AlRu in Pm-3m, No. 221, step running parallel to [011] on Al-terminated (100) terraces, most stable PBEsol step-edge termination at mid-range chemical potentials (least coordinated atom: Al, CN 6), stoichiometric, without reconstruction, 1 layer high, derived from the (2 -1 1) vicinal face with 4.2 Å terraces
functional: r2SCAN+rVV10 on rescaled PBEsol geometries
remark: this method missed its lab check
step formation energy E_step per unit cell along the step: 1509 meV
step formation energy β per unit length: 357.9 meV/Å

Ru in P63/mmc, No. 194, non-close-packed step running along [1-100] on the (0001) surface, stepped (11-26) face without reconstruction, monolayer steps, 4.0 Å terrace width, two alternating step edges averaged
functional: DFT (PBEsol)
remark: the same calculation in r2SCAN+rVV10 missed its lab check
step formation energy E_step per unit cell along the step: 1265 meV
step formation energy β per unit length: 271.9 meV/Å

NiSi2, non-close-packed step running along [11-2] on the (111) surface, fluorite structure, unreconstructed, terrace ending in a whole Si-Ni-Si layer, one layer high, from the vicinal (021) surface with terraces 3.8 Å wide, third lowest-energy edge termination in PBEsol at midway chemical potentials, whose least coordinated atom is Si with 4 neighbours, stoichiometric
functional: DFT (PBEsol)
remark: the same calculation in r2SCAN+rVV10 missed its lab check
step formation energy E_step per unit cell along the step: 1522 meV
step formation energy β per unit length: 230.5 meV/Å

CoSi2, close-packed ledge of type A, with a fourfold microfacet, on (111)-oriented surfaces, fluorite phase, stoichiometric monolayer step from vicinal (223), unreconstructed 15.2 Å terraces topped by an intact Si-Co-Si triple layer, edge termination ranked second in stability by PBEsol at the middle of the chemical potential range, its most undercoordinated atom Si with 5 neighbors
functional: DFT (PBEsol)
remark: the same calculation in r2SCAN+rVV10 missed its lab check
step formation energy E_step per unit cell along the step: 1203 meV
step formation energy β per unit length: 320.1 meV/Å